DFT results

[DFT-r2SCAN] CaHgO2 (space group R-3m, No. 166): BTE-calculated LTC along the a axis at room temperature using r2SCAN = 14.49 W/(m K), component of the lattice thermal conductivity tensor along b at room temperature (DFT-r2SCAN, BTE) = 14.49 W/(m K), phonon thermal conductivity along the c axis at room temperature from r2SCAN Boltzmann transport calculations = 21.53 W/(m K), cutoff MFP giving half of the total lattice thermal conductivity at room temperature by the BTE with the r2SCAN meta-GGA = 52.7 nm, direction-averaged phonon thermal conductivity of the isotopically pure crystal at room temperature from the Boltzmann transport equation with r2SCAN = 17.11 W/(m K), Γ_4ph/Γ_total of heat-carrying phonons at room temperature (r2SCAN, BTE) = 6.6 %
[DFT-r2SCAN] RuSn (space group P2_13, No. 198): BTE-calculated LTC along the a axis at room temperature using r2SCAN = 5.04 W/(m K), component of the lattice thermal conductivity tensor along b at room temperature (DFT-r2SCAN, BTE) = 5.04 W/(m K), phonon thermal conductivity along the c axis at room temperature from r2SCAN Boltzmann transport calculations = 5.04 W/(m K), cutoff MFP giving half of the total lattice thermal conductivity at room temperature by the BTE with the r2SCAN meta-GGA = 20.6 nm, direction-averaged phonon thermal conductivity of the isotopically pure crystal at room temperature from the Boltzmann transport equation with r2SCAN = 5.19 W/(m K), Γ_4ph/Γ_total of heat-carrying phonons at room temperature (r2SCAN, BTE) = 5.0 %
[DFT-r2SCAN] zinc-blende BeTe: BTE-calculated LTC along the a axis at room temperature using r2SCAN = 77.62 W/(m K), component of the lattice thermal conductivity tensor along b at room temperature (DFT-r2SCAN, BTE) = 77.62 W/(m K), phonon thermal conductivity along the c axis at room temperature from r2SCAN Boltzmann transport calculations = 77.62 W/(m K), cutoff MFP giving half of the total lattice thermal conductivity at room temperature by the BTE with the r2SCAN meta-GGA = 162.7 nm, direction-averaged phonon thermal conductivity of the isotopically pure crystal at room temperature from the Boltzmann transport equation with r2SCAN = 153.70 W/(m K), Γ_4ph/Γ_total of heat-carrying phonons at room temperature (r2SCAN, BTE) = 10.0 %
[r2SCAN+rVV10] RbMg4P3 (space group P4/mmm, No. 123): BTE-calculated LTC along the a axis at room temperature using r2SCAN = 4.05 W/(m K), component of the lattice thermal conductivity tensor along b at room temperature (DFT-r2SCAN, BTE) = 4.05 W/(m K), phonon thermal conductivity along the c axis at room temperature from r2SCAN Boltzmann transport calculations = 0.92 W/(m K), cutoff MFP giving half of the total lattice thermal conductivity at room temperature by the BTE with the r2SCAN meta-GGA = 8.1 nm, direction-averaged phonon thermal conductivity of the isotopically pure crystal at room temperature from the Boltzmann transport equation with r2SCAN = 3.08 W/(m K), Γ_4ph/Γ_total of heat-carrying phonons at room temperature (r2SCAN, BTE) = 20.1 %
[DFT-r2SCAN] CsTe2O6 (space group R-3m, No. 166): BTE-calculated LTC along the a axis at room temperature using r2SCAN = 2.60 W/(m K), component of the lattice thermal conductivity tensor along b at room temperature (DFT-r2SCAN, BTE) = 2.60 W/(m K), phonon thermal conductivity along the c axis at room temperature from r2SCAN Boltzmann transport calculations = 2.43 W/(m K), cutoff MFP giving half of the total lattice thermal conductivity at room temperature by the BTE with the r2SCAN meta-GGA = 11.5 nm, direction-averaged phonon thermal conductivity of the isotopically pure crystal at room temperature from the Boltzmann transport equation with r2SCAN = 2.56 W/(m K), Γ_4ph/Γ_total of heat-carrying phonons at room temperature (r2SCAN, BTE) = 13.9 %
[r2SCAN+rVV10] FeAl2Se4 (space group P-3m1, No. 164) (remark: without scattering by spins): BTE-calculated LTC along the a axis at room temperature using r2SCAN = 6.35 W/(m K), component of the lattice thermal conductivity tensor along b at room temperature (DFT-r2SCAN, BTE) = 6.35 W/(m K), phonon thermal conductivity along the c axis at room temperature from r2SCAN Boltzmann transport calculations = 0.97 W/(m K), direction-averaged phonon thermal conductivity of the isotopically pure crystal at room temperature from the Boltzmann transport equation with r2SCAN = 4.64 W/(m K), vdW-corrected r2SCAN phonon thermal conductivity κph in the direction of best heat conduction at room temperature = 6.4 W/(m K)
[r2SCAN+rVV10] Ba2ZnSb2 (space group Ibam): BTE-calculated LTC along the a axis at room temperature using r2SCAN = 1.68 W/(m K), component of the lattice thermal conductivity tensor along b at room temperature (DFT-r2SCAN, BTE) = 1.36 W/(m K), phonon thermal conductivity along the c axis at room temperature from r2SCAN Boltzmann transport calculations = 1.96 W/(m K), cutoff MFP giving half of the total lattice thermal conductivity at room temperature by the BTE with the r2SCAN meta-GGA = 22.6 nm, direction-averaged phonon thermal conductivity of the isotopically pure crystal at room temperature from the Boltzmann transport equation with r2SCAN = 1.67 W/(m K), Γ_4ph/Γ_total of heat-carrying phonons at room temperature (r2SCAN, BTE) = 5.9 %
[DFT-r2SCAN] tetragonal Mg2CoH5: BTE-calculated LTC along the a axis at room temperature using r2SCAN = 9.40 W/(m K), component of the lattice thermal conductivity tensor along b at room temperature (DFT-r2SCAN, BTE) = 9.40 W/(m K), phonon thermal conductivity along the c axis at room temperature from r2SCAN Boltzmann transport calculations = 7.85 W/(m K), cutoff MFP giving half of the total lattice thermal conductivity at room temperature by the BTE with the r2SCAN meta-GGA = 24.6 nm, direction-averaged phonon thermal conductivity of the isotopically pure crystal at room temperature from the Boltzmann transport equation with r2SCAN = 9.07 W/(m K), Γ_4ph/Γ_total of heat-carrying phonons at room temperature (r2SCAN, BTE) = 15.1 %
[DFT-r2SCAN] MgZn2(AsO4)2 (space group P2_1/c, No. 14): BTE-calculated LTC along the a axis at room temperature using r2SCAN = 2.68 W/(m K), component of the lattice thermal conductivity tensor along b at room temperature (DFT-r2SCAN, BTE) = 1.75 W/(m K), phonon thermal conductivity along the c axis at room temperature from r2SCAN Boltzmann transport calculations = 2.11 W/(m K), cutoff MFP giving half of the total lattice thermal conductivity at room temperature by the BTE with the r2SCAN meta-GGA = 15.2 nm, direction-averaged phonon thermal conductivity of the isotopically pure crystal at room temperature from the Boltzmann transport equation with r2SCAN = 2.15 W/(m K), Γ_4ph/Γ_total of heat-carrying phonons at room temperature (r2SCAN, BTE) = 15.7 %
[DFT-r2SCAN] Ag2GaAlO4 (space group P-3m1, No. 164): BTE-calculated LTC along the a axis at room temperature using r2SCAN = 28.24 W/(m K), component of the lattice thermal conductivity tensor along b at room temperature (DFT-r2SCAN, BTE) = 28.24 W/(m K), phonon thermal conductivity along the c axis at room temperature from r2SCAN Boltzmann transport calculations = 26.30 W/(m K), cutoff MFP giving half of the total lattice thermal conductivity at room temperature by the BTE with the r2SCAN meta-GGA = 41.8 nm, direction-averaged phonon thermal conductivity of the isotopically pure crystal at room temperature from the Boltzmann transport equation with r2SCAN = 28.07 W/(m K), Γ_4ph/Γ_total of heat-carrying phonons at room temperature (r2SCAN, BTE) = 11.9 %
[DFT-r2SCAN] Nd2O2S (space group P-3m1, No. 164): BTE-calculated LTC along the a axis at room temperature using r2SCAN = 15.62 W/(m K), component of the lattice thermal conductivity tensor along b at room temperature (DFT-r2SCAN, BTE) = 15.62 W/(m K), phonon thermal conductivity along the c axis at room temperature from r2SCAN Boltzmann transport calculations = 10.92 W/(m K), cutoff MFP giving half of the total lattice thermal conductivity at room temperature by the BTE with the r2SCAN meta-GGA = 74.3 nm, direction-averaged phonon thermal conductivity of the isotopically pure crystal at room temperature from the Boltzmann transport equation with r2SCAN = 14.42 W/(m K), Γ_4ph/Γ_total of heat-carrying phonons at room temperature (r2SCAN, BTE) = 4.0 %
[DFT-r2SCAN] Ga4SnSb2Te (space group I-42m, No. 121): BTE-calculated LTC along the a axis at room temperature using r2SCAN = 14.06 W/(m K), component of the lattice thermal conductivity tensor along b at room temperature (DFT-r2SCAN, BTE) = 14.06 W/(m K), phonon thermal conductivity along the c axis at room temperature from r2SCAN Boltzmann transport calculations = 12.49 W/(m K), cutoff MFP giving half of the total lattice thermal conductivity at room temperature by the BTE with the r2SCAN meta-GGA = 153.0 nm, direction-averaged phonon thermal conductivity of the isotopically pure crystal at room temperature from the Boltzmann transport equation with r2SCAN = 13.80 W/(m K), Γ_4ph/Γ_total of heat-carrying phonons at room temperature (r2SCAN, BTE) = 12.0 %